DFT results

With r²SCAN+rVV10//rev-vdW-DF2, we obtain for HCOOH(ads) → COOH(ads) + H(ads) on acetylacetonate-covered Ir(211) (1.6 ligands/nm²) (1.82 nm² cell, acac: acetylacetonate) (remark: the same calculation in rev-vdW-DF2 missed its lab check on clean surfaces' barriers; the layer has a lower arrangement that the search missed; counts from the reactant's rearranged layer; the top may be too high, as its layer is in a higher form than the reactant's; the search may have missed a lower arrangement of the layer; the clean surface's cell may differ in width; the clean surface's value is doubtful) a transition-state destabilization relative to the clean surface, both energies referenced to the gas (positive = less stable) of 0.28 eV.
With r²SCAN+rVV10//rev-vdW-DF2, we obtain for the reaction N2O* → NO* + N* on Ru(0001) precovered with 1.3 dmbd per nm² (1.59 nm² cell, dmbd: 2,3-dimethylbutadiene) (remark: the same calculation in rev-vdW-DF2 missed its lab check on clean surfaces' barriers; the clean surface's value is doubtful; the clean surface's cell may differ in width; the top lies below the separated reactants or products) a transition-state destabilization relative to the clean surface, both energies referenced to the gas (positive = less stable) of -0.18 eV.
With RPBE//rev-vdW-DF2, we obtain for (CH3)2NNH2* → N(CH3)2* + NH2* on C6H6-precovered Mo(110) (1.7 C6H6/nm²) (simulation cell of 1.75 nm² in the surface plane) (remark: the clean surface's cell may differ in width) a transition-state destabilization relative to the clean surface, both energies referenced to the gas (positive = less stable) of 0.52 eV.
With optB88-vdW//rev-vdW-DF2, we obtain for N<sub>2</sub>O* → N<sub>2</sub>* + O* on Rh(111) with 2.5 Me-amd per nm² (1.57 nm² cell, Me-amd: N,N'-dimethylacetamidinate) (remark: the same calculation in rev-vdW-DF2 missed its lab check on clean surfaces' barriers; the clean surface's cell may differ in width) a transition-state destabilization relative to the clean surface, both energies referenced to the gas (positive = less stable) of -0.49 eV.
Calculations on the reaction Ni(EtCp)2* → Ni(EtCp)* + (EtCp)* on Ni/Si-terminated NiSi(111) precovered with 2.6 H per nm² (1.54 nm² cell) with r²SCAN+rVV10//rev-vdW-DF2 (remark: the same calculation in rev-vdW-DF2 missed its lab check on clean surfaces' barriers; DFT didn't follow the whole path; the clean surface's value is doubtful) yield a transition-state destabilization relative to the clean surface, both energies referenced to the gas (positive = less stable) of 1.13 eV.